DFT results

We ran hybrid DFT (HSE06) on the C(B)-V(N) complex in c-boron nitride (charge +1, spin 1/2, about C3v symmetry, nucleus: B with 4 N at 1.55 to 1.58 Å, 2.46 Å from the atom with the most spin, mean of 3 alike) and found that its e²qQ/h for ¹¹B is 0.42 MHz, its asymmetry of the EFG tensor is 0.20, its net spin within the atom's Voronoi cell is 0.019 electrons, its s-projected spin magnetization within the atom's PAW sphere is 0.004 electrons and its Np↑ − Np↓ in the atom's PAW sphere is 0.012 electrons.

When Sr_i in amorphous Ta2O5 (defect charge +2, EF at mid-gap, mean over cells (lowest-energy site in each)) is calculated with DD-PBE0 on r2SCAN geometries (remark: not checked against measurements; a learned potential made the glass), the E_sol vs. isolated Sr atom is -7.69 eV.

When the reaction SiH3N(CH3)2* → SiH2N(CH3)2* + H* on Si-terminated PtSi(011) (axes b < a < c) precovered with 3.8 CH2CHCH2 per nm² (cell cross-section 1.58 nm^2) is calculated with optB88-vdW//rev-vdW-DF2 (remark: the same calculation in rev-vdW-DF2 missed its lab check on clean surfaces' barriers), the activation energy from the adsorbed reactant is 0.43 eV.

We ran transition-state theory on r2SCAN+rVV10 on an isolated Co adatom on Cu(110) under 1.5% biaxial tensile strain (remark: not checked against measurements; the adatom is metastable, as it's lower once it enters or rearranges the surface) and found that its adatom hop rate per path along the easy diffusion direction at 25 °C is 3.7e+06 s⁻¹, its adatom hop rate per path along the easy diffusion direction at 100 °C is 5.5e+07 s⁻¹, its adatom hop rate per path along the easy diffusion direction at 250 °C is 1.2e+09 s⁻¹ and its adatom hop rate per path along the easy diffusion direction at 400 °C is 6.6e+09 s⁻¹.

We ran ωB97X-D3(BJ) on the homogeneous gas-phase protolytic reaction between WO2(CH3O)Cl and CH3OH producing WO2(CH3O)2 and HCl and found that its length of the new tungsten–oxygen bond in the first reaction product is 1.86 Å, its MBO(W–O) for the new bond in the first product is 1.05, its Hirshfeld charge of W in the first product is 0.89 e, its interatomic distance R(H-Cl) of the newly created bond in the second product is 1.28 Å and its BO_Mayer(H–Cl) of the new bond in product 2 is 0.99.

When perovskite (CaTiO3)_8 containing 2 Ca-site Na and 2 Ti-site Ta (SG P1, 1 SQS cell, unstressed) is calculated with HSE06 on r2SCAN+rVV10 geometries (remark: not checked against measurements), the theoretical energy band gap is 4.06 eV.

When the C(O)-Ti(Ga) complex in β-gallia (charge 0, spin 1/2, on the Ga site with 6 O at a mean 2.00 Å and the O site with 3 Ga at a mean 1.87 Å, about Cs symmetry, nucleus: C with 2 Ga at 1.89 Å and 1 Ti at 1.91 Å, part of the defect and with the most spin) is calculated with PBEsol on HSE06 geometries (remark: this charge is never the stable one), the A_iso(¹³C) is 48.9 MHz, the ¹³C anisotropic hyperfine parameter b (A∥ = a + 2b) is 52.6 MHz and the net spin within the atom's Voronoi cell is 0.622 electrons.

When the bond-breaking step that turns adsorbed SiH2I into adsorbed SiHI plus hydrogen adatom on Co/Si-terminated CoSi2(110) is calculated with harmonic transition-state theory on r2SCAN+rVV10//rev-vdW-DF2 (remark: the same calculation in rev-vdW-DF2 missed its lab check on barriers), the log10 of the forward rate constant in s⁻¹ at 200 °C is 12.8, the log10 of the forward rate constant in s⁻¹ at 300 °C is 12.8, the log10 of the forward rate constant in s⁻¹ at 400 °C is 12.8 and the log10 of the reverse reaction rate per site in s⁻¹ at unit coverages and 300 °C is 11.7.

We ran r2SCAN+rVV10 on a parallel bilayer of CdCl2 with its upper layer shifted 7/12 of the cell's long diagonal from AbC CaB stacking (stacking letters run upward from the bottom, anion sites capitalized, AbC AbC falls at 1/3) (remark: not checked against measurements) and found that its stacking energy relative to AbC AbC is 5.46 meV per unit cell and its distance from the top atomic plane of the lower layer to the bottom atomic plane of the upper layer is 3.052 Å.

When the reaction Co(tmeda)Cl* → CoCl* + tmeda* on Co(0001) (tmeda: tetramethylethylenediamine) is calculated with RPBE//rev-vdW-DF2 (remark: a pose with a barely broken bond is lower; no saddle, and the path may rise further), the peak energy of the proposed reaction pathway with respect to the adsorbed reactant is 1.08 eV.

When migration of the Fe interstitial in gallium(III) nitride (path: the lowest for long-range travel within one plane, charge +1) is calculated with DFT (r2SCAN) (remark: a rival form or path lies close; the supercell may bias an open shell's anisotropy; not checked against measurements), the ∂Em/∂ε_biax in the (001) plane, tensile strain positive is -4 meV/%, the min. dE_m/dε over orientations (uniaxial stress ∥ [100], tensile ε > 0) is -31 meV/% and the highest change in migration barrier per unit tensile strain over all orientations, uniaxial stress along [100] is 46 meV/%.

When zirconium trialuminide (I4/mmm, #139) (D0₂₃, [100] uniaxial tensile stress, other stress components relaxed to zero) is calculated with DFT (PBEsol) (remark: not checked against measurements; in r2SCAN an instability sets in before the peak), the critical engineering strain εc at peak tensile stress is 20 %.

We ran r2SCAN ΔSCF on r2SCAN+rVV10 geometries on a surface In atom (bonded to 3 P, and to Cl of the adsorbate; 0.2 Å below the adsorbate-free surface's top heavy atom) beside reacted SiH2Cl2 (split into ClH2Si (on P) and Cl (on In)) on bare, unpassivated (110) InP (coverage = 0.68/nm2) (remark: its lab check passed, but had no case like this; its calibration, in a metal, may not carry over; other products may be lower) and found that its BE(In 3d5/2) relative to E_vac of the surface prior to adsorption (single-line experimental calibration) is 449.30 eV.

When the mean line of the regular O atoms 3 to 5.5 Å from the metal in the amorphous ZrO2 in a stack of Pt/a-ZrO2/Pt junction with (111)-oriented electrodes is calculated with r2SCAN ΔSCF (remark: one small model of the interface; the oxide's binding energies are probably too high), the O 1s XPS peak position in binding energy (EF = 0, calibrated to one measured peak) is 529.15 eV.

When randomly distributed Ni vacancies in trinickel aluminide (Pm-3m, #221) (5.8 per 100 lattice sites, i.e. 8% of the Ni sublattice, ferromagnetic initialization, static lattice, directionally averaged) is calculated with r2SCAN + Kubo-Greenwood on PBEsol geometries (remark: the extrapolation to zero broadening is over 20% unsure; spin-orbit coupling, which is left out, would probably raise it; any ferromagnetism of this host is weak, and may not be real; this functional tends to overestimate metals' moments), the residual resistivity ρ_↑ of the spin channel parallel to the initial magnetic moments is 56 μΩ cm and the residual resistivity ρ_↓ of the spin channel antiparallel to the initial magnetic moments is 130 μΩ cm.

When a Zn atom (with a share of the trapped electrons; neighbours O at 2.01, 2.03 and 2.06 Å; nearest metal Zn at 2.40 Å; 1.91 Å from the defect) at an O vacancy holding one H (charge -1; as H on metal; the missing O was bonded to 1 In and 3 Zn; nearest metals Zn at 1.9 Å, Zn at 2.1 Å, In at 2.3 Å, Zn at 2.4 Å and Zn at 2.8 Å) in amorphous indium zinc oxide with an atomic In:Zn ratio of 1:2 is calculated with r2SCAN ΔSCF (remark: not checked against measurements; a learned potential made the glass; it may ionize in a larger cell; metals trap two of the electrons, and in HSE06 such forms are almost never as stable as charge +1; without the cell's charged background, about 0.2 eV higher per unit of positive charge), the Zn 2p BE shift vs. mean Zn BE of the defect-free film is -0.40 eV.

When Sn_4 cluster supported on a WS2 monolayer (lowest-energy 3D or upright configuration) is calculated with r2SCAN+rVV10, the minimum Sn-Sn interatomic distance in the cluster is 2.82 Å, the closest contact with a surface S atom is 3.50 Å, the total Bader charge of the cluster is 0.14 e, the sum of the Hirshfeld spin moments of the cluster atoms is 0.0 μB and the E_adh, frozen free-cluster reference (positive = bound) is 0.45 eV.

When the La(Al)-V(Al) complex in aluminum arsenide (ground-state configuration along the migration path) is calculated with hybrid DFT (HSE06) (remark: not checked against measurements), the relaxation volume in charge state -3 with the Fermi level at the valence band maximum is 9.9 Å^3 and the relaxation volume in charge state -3 with the Fermi level at the conduction band minimum is 20.2 Å^3.

We ran HISS on the Si(C) defect in 3C-silicon carbide (M_tot = 1 μ_B at q = +1, M_tot = 0 μ_B at q = 0) (remark: this method missed its lab check) and found that its (+/0) level relative to the valence band maximum is 0.49 eV and its donor ionization energy (+/0) is 2.26 eV.

When LiRh3 (Imm2, #44) is calculated with DFT (r2SCAN) (remark: not checked against measurements), the squared Drude plasma frequency (ħω_p)² along a is 66.6 eV², the squared Drude plasma frequency (ħω_p)² along b is 25.0 eV² and the (ħω_p,c)² is 39.7 eV².

When an O atom (bonded to 2 In and 2 Zn; to 3 In and 1 Zn without the defect; 1.64 Å from the defect) at an O vacancy (charge +2; the missing O was bonded to 1 In and 3 Zn; nearest metals Zn at 1.9 Å, Zn at 2.3 Å, Zn at 2.4 Å, In at 2.5 Å and In at 3.3 Å) in amorphous In-Zn oxide (In:Zn = 2:1) is calculated with LAK on r2SCAN geometries (remark: such values missed their lab check; a learned potential made the glass), the ¹⁷O C_Q is -2.46 MHz.

We ran DFT (r2SCAN) on the recoil ejection of SiF from the surface of Si(111):Cl (1 Cl per top Si) after Cl → F exchange at 0.9 sites/nm² (SiF recoiling as a unit along the outward normal, bound to the surface by 3 Si–Si bonds, its Si initially 2.07 Å below the uppermost atom, 1.15 nm² supercell at 0 K) (remark: this method missed its lab check on differences between elements' cohesive energies) and found that its E_removal (neutral SiF to infinite separation, unrelaxed) is 6.19 eV.

When SiH3(NMe2) adsorbed on β-Si3N4(0001) with 6.0 Cl and 6.0 NH per nm² (coverage 0.67 per nm², intact) is calculated with rev-vdW-DF2//r2SCAN+rVV10 (remark: not checked against measurements), the E_slab+ads − E_slab − E_ads,free is -0.30 eV.

We ran LAK on r2SCAN geometries on an O atom (bonded to 3 In and 1 Zn; 3.94 Å from the defect) at an O vacancy holding two H (charge 0; as two H on metals; the missing O was bonded to 2 In, 1 Ga and 1 Zn; nearest metals In at 2.0 Å, In at 2.2 Å, Ga at 2.3 Å, Zn at 2.8 Å and Ga at 3.3 Å) in a-In–Ga–Zn–O with cation ratio In:Ga:Zn = 3:1:2 (remark: such values missed their lab check; a learned potential made the glass; includes a lasting rearrangement of the glass) and found that its ¹⁷O C_Q is 1.42 MHz.

When α-In2Se3-type monolayer Al2Se2Te (Se-Al-Te-Al-Se, bottom to top) (energy minimum from a 1 × 1 cell search, on the polar lattice, sym. C2) is calculated with r2SCAN+rVV10 (remark: not checked against measurements; only roughly relaxed, and may have returned to the polar or another known form), the absolute potential difference between the vacua on its two sides is 0.01 V and the thickness measured from the bottom atomic plane to the top atomic plane is 6.26 Å.

When the band of the bend of OH bonded to two Al (mixed with the bend of OH bonded to two Al and Mo; the highest in wavenumber of 7 such; one mode per cell) at the reacting site before the step O-H* + (O)2MoF4* → (O)3MoF3* + HF (earlier: MoF6 binds at O-H and loses F as HF, then the grafted group loses F as HF to another O-H) on hydroxylated α-Al2O3(0001) with a bridging OH density of 15.3 nm⁻² (supercell cross-section 1.4 nm²) is calculated with r2SCAN+rVV10 (remark: not checked against measurements), the out-of-plane IR intensity per cell is 1.0 km/mol.

When near-interfacial V_Al defect with one H atom added, a-Al2O3 on a-InGaZnO4 (in the amorphous Al2O3, 1.8 Å away from interface 1) is calculated with hybrid DFT (HSE06) (remark: one site in one model; a metastable level; the glass itself may hold the carrier; this method missed its lab check), the (-1/-2) charge transition level above the VBM of amorphous InGaZnO4 is 0.99 eV.

We ran HSE06 on r2SCAN+rVV10 geometries on Ca/Ta co-doped tetragonal ZrO2 (P42/nmc) with 6.25% Ca and 12.5% Ta on the cation sites (cell and ions relaxed to zero stress, single Zr26Ta4Ca2O64 SQS cell) (remark: not checked against measurements) and found that its theoretical energy band gap (counting any defect levels) is 5.28 eV.

We ran HSE06 ΔSCF on r2SCAN+rVV10 geometries on a Hf atom (in C4H12HfN2; bonded to 2 N, and to 3 O of the surface) of the adsorbed product of the step O-H* + O-Hf(NMe2)3* → (O)2Hf(NMe2)2* + HNMe2 (earlier: Hf(NMe2)4 binds at O-H and loses NMe2 as HNMe2) on hydroxylated monoclinic HfO2(001), with 7.6 bridging OH per nm² (coverage 0.95 per nm²) (remark: its lab check passed, but had no case like this; the product may have lower forms; less sure for a transition metal in a compound) and found that its Hf 4f7/2 binding energy shift relative to the substrate peak is -0.51 eV.

We ran r2SCAN+rVV10 on P21/c Hf0.5Zr0.5O2 co-doped with 3.12% Sc on the cation sublattice and 1.56% F on the anion sublattice (cell and ions relaxed to zero stress, single Zr16Hf15ScO63F SQS cell) (remark: not checked against measurements) and found that its ΔE vs. Pca2_1 is -37.7 meV per formula unit.

When a Zn atom (neighbours O at 1.90, 1.96, 2.03 and 2.08 Å; nearest metal Zn at 2.68 Å; 3.79 Å from the defect) at interstitial H (charge +1; as a hydroxyl; nearest metals Zn at 2.4 Å, Zn at 2.5 Å, Zn at 2.5 Å, In at 2.6 Å and In at 3.0 Å) in a-In–Ga–Zn–O with cation ratio In:Ga:Zn = 2:1:2 is calculated with DFT (r2SCAN) (remark: not checked against measurements; a learned potential made the glass; includes a lasting rearrangement of the glass; without the cell's charged background, about 0.2 eV higher per unit of positive charge; with the core hole its sign may differ), the initial-state Zn 1s core-level binding energy shift relative to the Zn average in the defect-free film is 0.08 eV and the Zn 1s binding energy shift without final-state effects, relative to the same atom in the absence of the defect is 0.40 eV.

We ran r2SCAN ΔSCF on r2SCAN+rVV10 geometries on a C atom (in a molecule with no bond to the surface; bonded to 3 H and N; one of 4 alike) of intact adsorbed Zr(NEtMe)4 on α-cristobalite SiO2(101) with 4.9 single silanols per nm² (coverage 0.61 per nm²) (remark: its lab check passed, but had no case like this; at best metastable, as a reacted form is lower) and found that its BE(C 1s) relative to E_vac of the surface prior to adsorption (single-line experimental calibration) is 290.87 eV.